DFT results

formula & symmetry & case & method & result \\
\hline
Ag6GaSn & P4/mmm & 119Sn Mössbauer spectrum & r²SCAN & isomer shift against CaSnO3 or SnO2 (Sn) 2.13 mm/s; quadrupole splitting (Sn) -0.11 mm/s; field gradient Vzz (Sn) 1.34 ×10²¹ V/m²; field gradient's asymmetry (Sn) 0.00 \\
Li3Mg2USe6 & C2/m & - & r²SCAN & calculated least direct gap 1.46 eV; calculated band gap with spin-orbit coupling 1.25 eV \\
Sc$_{4}$InC$_{2}$Sb & P$\bar{6}$m2 & - & r²SCAN & plasma frequency 4.25 eV; rms Fermi velocity 6.38 ×10⁵ m/s; resistivity times mean free path 21.7 ×10⁻¹⁶ Ω m²; lowest plasma frequency 0.38 eV; highest plasma frequency 5.20 eV; resistivity times mean free path along best axis 14.6 ×10⁻¹⁶ Ω m² \\
Zr$_{4}$PN$_{2}$S & P$\bar{6}$m2 & - & r²SCAN & interband ε2 (3 eV) 13; interband ε2 (5 eV) 7.1 \\
LiBaPuTe3 & Cmcm & - & r2SCAN+rVV10 & energy above hull 0.0 meV/atom; cohesive energy 4.12 eV/atom; density 6.46 g/cm³; formation energy with spin-orbit coupling -1.590 eV/atom \\
BaAg$_{2}$SnTeS$_{3}$ & P1 & - & r2SCAN+rVV10 & elastic constant (C24) -5.6 GPa; elastic constant (C25) 4.8 GPa; elastic constant (C26) -5.0 GPa; elastic constant (C34) -1.5 GPa; elastic constant (C35) 5.9 GPa; elastic constant (C36) -3.6 GPa \\
FeRuO$_{4}$ & P2$_{1}$/c & - & r2SCAN+U & mean Bader basin volume (Fe) 7.5 Å³; mean Bader basin volume (Ru) 9.7 Å³; mean Bader basin volume (O) 11.5 Å³ \\
C$_{21}$H$_{21}$ClO$_{3}$Sn & R3 & - & r2SCAN+rVV10 & calculated band gap 3.55 eV \\
HfP$_{2}$O$_{6}$Cl$_{2}$ & P$\bar{3}$m1 & - & r2SCAN+rVV10 & calculated band gap 5.16 eV \\
Tl$_{2}$Ag$_{2}$Se$_{3}$S & C2 & - & r2SCAN+rVV10 & mean Bader charge (Tl) 0.78 e; mean Bader charge (Ag) 0.35 e; mean Bader charge (Se) -0.52 e; mean Bader charge (S) -0.70 e \\
CoCm$_{2}$(SO$_{4}$)$_{2}$(TeO$_{3}$)$_{2}$ & P$\bar{1}$ & - & r2SCAN+U & effective density of valence states at 300 K 5.1e+20 per cm³; distance to the next valence band of its spin 0.07 eV; distance to the valence top of the other spin 0.09 eV \\
K$_{3}$EuV$_{2}$O$_{8}$ & P2$_{1}$/m & - & r²SCAN & electrons per atom (filled shells, V 3d) 3.0; band centre from the valence band top (filled shells, V 3d) -3.00 eV; electrons per atom (filled shells, O 2p) 4.9; band centre from the valence band top (filled shells, O 2p) -1.92 eV \\